otherwise H-covered Ge(001)-2×1, reaction Si2Cl6(g) → SiCl3* + SiCl3* (dissociative adsorption) at the two atoms of one dimer (bare Ge and bare Ge), 2.56 nm² cell
functional: transition-state theory on HSE06-D3(BJ)//r2SCAN+rVV10 with a ωB97M-V cluster correction
remark: r2SCAN+rVV10 missed its lab check on barriers; a higher saddle may lie on the way; a lower path may exist; other bonds change too
log10 of the rate in s⁻¹ per unoccupied site for gas-phase reactant at 1 Torr crossing the barrier at 300 °C: -3.0
log10 of the rate in s⁻¹ per unoccupied site for gas-phase reactant at 1 Torr crossing the barrier at 400 °C: -2.5
log10 of the rate in s⁻¹ per unoccupied site for gas-phase reactant at 1 Torr crossing the barrier at 500 °C: -2.1